When a sheet of Ag2BrI in P63mc (2 layers) is calculated with PET-OMAD-S+D3(BJ) (machine-learned potential), the cleaving energy is 0.46 J/m^2.
We ran HSE06+D3 on an isolated sheet of ZrSnS₄ in C2/c (2-layer stack) and found that its cleaving energy is 0.23 J/m^2.
When an isolated sheet of ZrS₃ in P2₁/m (2-layer stack) is calculated with r2SCAN+D3(BJ)-ATM, the cleaving energy is 0.30 J/m^2.
We ran r2SCAN+D3(BJ) on an isolated sheet of SnO₂ in P-3m1 (3-layer stack) and found that its cleaving energy is 0.34 J/m^2.
We ran r2SCAN+D4 on a sheet of CuSO4 in P21/m (3 layers) (remark: not the ground state) and found that its cleaving energy is 0.28 J/m^2.
We ran r2SCAN+D3(BJ) on an isolated sheet of Hf₃V₂S₁₀ in C2/m (2-layer stack) and found that its cleaving energy is 0.38 J/m^2.
When an isolated sheet of V₂Sn₃Se₁₀ in C2/m (2-layer stack) is calculated with rVV10, the cleaving energy is 0.39 J/m^2.
When a sheet of Hf2SSe3 in P2/m (2 layers) is calculated with r2SCAN+D3(BJ), the cleaving energy is 0.35 J/m^2.
We ran r2SCAN+rVV10 on an isolated sheet of PtTa₂Se₆ in C2/m (2-layer stack) and found that its cleaving energy is 0.38 J/m^2.
When an isolated sheet of HgPF₆Br in P1 (2-layer stack) is calculated with PET-MAD-S 1.6+D3(BJ) (machine-learned potential), the cleaving energy is 0.47 J/m^2.
We ran optPBE-vdW on an isolated sheet of TeSe₂ in R-3m (1L) and found that its cleaving energy is 0.33 J/m^2.
We ran r2SCAN+D3(BJ)+SOC on a sheet of Pt2S3Se in Cm (2 layers) and found that its cleaving energy is 0.47 J/m^2.
When an isolated sheet of GeI₂ in P-3m1 (1L) is calculated with r2SCAN+rVV10, the cleaving energy is 0.20 J/m^2.
We ran rVV10 on an isolated sheet of PdSnSe₄ in P2/m (2-layer stack) and found that its cleaving energy is 0.55 J/m^2.
When an isolated sheet of SiSe₂ in P-4m2 (2-layer stack) is calculated with HSE06+D3, the cleaving energy is 0.19 J/m^2.
When an isolated sheet of Y₂CI₂ in R-3m (2-layer stack) is calculated with rVV10, the cleaving energy is 0.33 J/m^2.
When a sheet of Hf3Zr2Se10 in C2/m (1 layer) is calculated with HSE06+D3, the cleaving energy is 0.24 J/m^2.
When a sheet of Sc2Se3 in P-3m1 (1 layer) is calculated with HSE06+D3, the cleaving energy is 0.21 J/m^2.
When an isolated sheet of MoSSe in Pmmn (2-layer stack) is calculated with HSE06+D3, the cleaving energy is 0.36 J/m^2.
When an isolated sheet of GaAlS₃ in Cmc2₁ (2-layer stack) is calculated with rVV10, the cleaving energy is 0.36 J/m^2.
We ran r2SCAN+rVV10 on an isolated sheet of TaCo₂Te₃ in P2₁/m (2-layer stack) and found that its cleaving energy is 0.38 J/m^2.
When an isolated sheet of TaSnS₄ in P2₁/m (1L) is calculated with rVV10, the cleaving energy is 0.40 J/m^2.
When a sheet of LiTlCl4 in C2/m (3 layers) is calculated with HSE06+D3, the cleaving energy is 0.15 J/m^2.
When a sheet of Ta2CrS5Se in Cm (1 layer) is calculated with rVV10, the cleaving energy is 0.43 J/m^2.